Task: estimate the PET-OMat-S (machine-learned potential) result for Hf4ZrCN4 (space group R3m) (+2.4% uniaxial strain along [1-100], other dimensions held).
Answer: E_strain 8.660 meV per atom and stress along the uniaxial loading direction (positive for tension) 9.469 GPa

Task: estimate the GGA-PBEsol result for the hafnium titanium molybdenum nitride HfTiMoN3 (space group P3m1) (-4.5% biaxial strain in the (11-20) plane, other dimensions held) (remark: doubtful).
Answer: E_strain 104.1 meV per atom

Task: estimate the GFN1-xTB (tight binding) result for Ga5PAs4 (space group I-4) (+0.75% biaxial strain in the (001) plane).
Answer: E_strain 0.705 meV per atom and ⟨σ∥⟩ (tension positive) 0.641 GPa

Task: estimate the PET-OMAD-S (machine-learned potential) result for the cobalt hafnium silicide Co2HfSi2 (space group I4/mmm) (+0.8% uniaxial strain along [001]).
Answer: E_strain 0.631 meV per atom and stress along the uniaxial loading direction (positive for tension) 1.924 GPa